gas-phase reaction H2O + Si(OCH3)(OSiH3)3 → Si(OH)(OSiH3)3 + CH3OH, second reactant: a molecular model of a methoxy group; surface modeled: silica; ωB97M-V//ωB97X-D3(BJ) (remark: not checked against measurements); reaction enthalpy at 298 K: 5.6 kJ/mol; Gibbs energy of reaction at 100 °C and 1 bar: -0.8 kJ/mol; Gibbs energy of reaction at 200 °C and 1 bar: -3.1 kJ/mol; Gibbs energy of reaction at 300 °C and 1 bar: -5.4 kJ/mol; Gibbs energy of reaction at 400 °C and 1 bar: -7.9 kJ/mol
gas-phase reaction Hf(CH3)2Cp2 + cyclo[CH2SiH2CH2SiH2] → Hf(CH2SiH2CH2SiH2CH3)(CH3)Cp2, second reactant: a molecular model of a carbosilane ring of two Si; surface modeled: a low-k organosilicate; ωB97M-V//ωB97X-D3(BJ) (remark: not checked against measurements); reaction enthalpy at 298 K: -109.3 kJ/mol; Gibbs energy of reaction at 100 °C and 1 bar: -44.7 kJ/mol; Gibbs energy of reaction at 200 °C and 1 bar: -26.0 kJ/mol; Gibbs energy of reaction at 300 °C and 1 bar: -7.2 kJ/mol; Gibbs energy of reaction at 400 °C and 1 bar: 11.7 kJ/mol
gas-phase reaction SiH3(NMe2) → SiH2 + HNMe2; r²SCAN-D4//PBE0-D3(BJ) (remark: not checked against measurements); reaction enthalpy at 298 K: 290.0 kJ/mol
gas-phase reaction Li(OtBu) → Li(OH) + Me2C=CH2; PBE0-D3(BJ) (remark: not checked against measurements); reaction enthalpy at 298 K: 71.3 kJ/mol; reaction entropy at 298 K and 1 bar: 164 J/(mol K)
gas-phase reaction AlH(CH3)2 → AlH(CH3) + CH3; r²SCAN-D4//PBE0-D3(BJ) (remark: not checked against measurements); reaction enthalpy at 298 K: 319.6 kJ/mol
the gas-phase reaction Al(CH3CH(CH2)CH3)2(Me-amd) → Al(CH3CH(CH2)CH2)(Me-amd) + CH3CH(CH3)CH3, Me-amd: N,N'-dimethylacetamidinate; r²SCAN+rVV10//PBE0-D3(BJ) (remark: not checked against measurements); reaction enthalpy at 298 K: 91.0 kJ/mol
the gas-phase reaction Al(CH3)3 + Si(NH2)(OSiH3)3 → Al(NHSi(OSiH3)3)(CH3)2 + CH4, second reactant: a molecular model of an amino group on oxide; surface modeled: silicon oxynitride; ωB97M-V//ωB97X-D3(BJ) (remark: not checked against measurements; the new group bends back onto the metal, which a surface may not allow); reaction enthalpy at 298 K: -119.7 kJ/mol; Gibbs energy of reaction at 100 °C and 1 bar: -92.8 kJ/mol; Gibbs energy of reaction at 200 °C and 1 bar: -86.0 kJ/mol; Gibbs energy of reaction at 300 °C and 1 bar: -79.1 kJ/mol; Gibbs energy of reaction at 400 °C and 1 bar: -72.2 kJ/mol
gas-phase reaction Al(CH3CH(CH2)CH3)2(dmap) → Al(CH3CH(CH2)CH3)2 + dmap, dmap: 1-dimethylamino-2-propoxide; r²SCAN+rVV10//PBE0-D3(BJ) (remark: not checked against measurements); reaction enthalpy at 298 K: 532.3 kJ/mol
gas-phase proton-transfer reaction IrCl(CO)3 + N2H4 → Ir(NH2NH)(CO)3 + HCl; PBE0-D3(BJ)//ωB97X-D3(BJ) (remark: the same calculation in ωB97M-V missed its lab check on transition metals' reaction enthalpies); reaction enthalpy at 298 K: 78.4 kJ/mol
gas-phase reaction SiCl2(CH3)2 → SiCl2(CH2)(CH3) + H; ωB97M-V//PBE0-D3(BJ) (remark: not checked against measurements); reaction enthalpy at 298 K: 429.1 kJ/mol
metathesis reaction MoCl4(g) + SiH3N(CH3)2(g) → Mo(N(CH3)2)Cl3(g) + SiH3Cl(g); ωB97M-V//ωB97X-D3(BJ) (remark: not checked against measurements); reaction enthalpy at 298 K: -32.1 kJ/mol; Gibbs energy of reaction at 100 °C and 1 bar: -32.8 kJ/mol; Gibbs energy of reaction at 200 °C and 1 bar: -32.7 kJ/mol; Gibbs energy of reaction at 300 °C and 1 bar: -32.6 kJ/mol; Gibbs energy of reaction at 400 °C and 1 bar: -32.5 kJ/mol
gas-phase reaction TiCl3(NEt2) → TiCl3(NHEt) + C2H4; ωB97M-V//PBE0-D3(BJ) (remark: not checked against measurements); reaction enthalpy at 298 K: 86.2 kJ/mol; Gibbs energy of reaction at 298 K and 1 bar: 36 kJ/mol; Gibbs energy of reaction at 500 K and 1 bar: 0.0 kJ/mol; Gibbs energy of reaction at 700 K and 1 bar: -35 kJ/mol